Boltzmann equation in r2SCAN predicts that Sc4In2O9 (P-3c1) has a share of the lattice thermal conductivity that is tunnelling between modes at 300 K by the Boltzmann equation in r2SCAN of 6.11 %, a ratio of the best direction's lattice thermal conductivity to the worst's at 300 K by the Boltzmann equation in r2SCAN of 1.06, a lattice thermal conductivity in its worst direction at 300 K by the Boltzmann equation in r2SCAN of 9.47 W/(m K), a mean width of the phonons, as a share of their frequency, at 300 K by the Boltzmann equation in r2SCAN of 1.65 %, a mean lattice thermal conductivity at 300 K by the Boltzmann equation in r2SCAN of 9.65 W/(m K) and a mean lattice thermal conductivity in r2SCAN at 300 K in grains of 20 nm of 2.97 W/(m K). the Bethe-Salpeter equation for an X-ray absorption spectrum (on r2SCAN's bands) gives Ag3In(PO4)2 (C2/m) a cross-section at the first peak of the P K edge by the Bethe-Salpeter equation of 0.54 Mb. Boltzmann equation in r2SCAN+U predicts that MgV3O7 (Pnma) has a share of the lattice thermal conductivity that is tunnelling between modes at 300 K by the Boltzmann equation in r2SCAN+U of 28.85 % and a mean width of the phonons, as a share of their frequency, at 300 K by the Boltzmann equation in r2SCAN+U of 4.32 %. Boltzmann transport at a constant relaxation time (r2SCAN's bands fitted to HSE06's, with spin-orbit coupling) predicts that Ga₄SnSb₂Te (I4̄2m) (temperature: 900, bands: hse06) has a Seebeck coefficient without doping at 900 K of -269 μV/K. Boltzmann equation in r2SCAN+U gives Li₂BaMnV₂O₈ (P3̄) a share of the lattice thermal conductivity that is tunnelling between modes at 300 K by the Boltzmann equation in r2SCAN+U of 11.00 % and a mean width of the phonons, as a share of their frequency, in r2SCAN+U at 300 K of 2.3 %. HSE06 hybrid DFT predicts that PbGe₂O₆ (P3̄1m) (temperature: 300) has a lattice thermal conductivity in its best direction at 300 K by the Boltzmann equation in HSE06 of 19.77 W/(m K), a mean lattice thermal conductivity with one isotope of each element at 300 K by the Boltzmann equation in HSE06 of 19.68 W/(m K), a share of the heat-carrying phonons' scattering that is by four-phonon collisions at 300 K by the Boltzmann equation in HSE06 of 2.4 %, a free path beyond which half of the heat is carried at 300 K by the Boltzmann equation in HSE06 of 95.3 nm, a lattice thermal conductivity along a at 300 K by the Boltzmann equation in HSE06 of 19.77 W/(m K) and a lattice thermal conductivity along b at 300 K by the Boltzmann equation in HSE06 of 19.77 W/(m K). r2SCAN+rVV10 predicts that the (010) facet of diphosphorus trisulfide (P₂S₃) (P2₁/c) has a surface energy of 0.15 J/m². optB86b-vdW gives orthorhombic barium iodide a formation energy of -1.88 eV per atom. When it is measured, the formation enthalpy is -602 kJ/mol (298 K). r2SCAN+rVV10, from the optical spectrum gives SrZr4Te8 (C2/m) a plasma energy of the free electrons of 2.55 eV. r2SCAN+rVV10 gives the (110) surface of Lu3InS6 (Cmc21) an ionization potential of 6.13 eV. r2SCAN meta-GGA predicts that Y₄Ni₃Zn (Pmm2) has a density of 5.96 g/cm³, an energy above competing phases of 16 meV/atom, a cohesive energy of 4.35 eV/atom and a states at Fermi level of 0.68 per eV per atom. r2SCAN meta-GGA gives Y₅In₃ (P6₃/mcm) (remark: the magnetic order is undecided) a net magnetic moment of 0.04 μB per atom.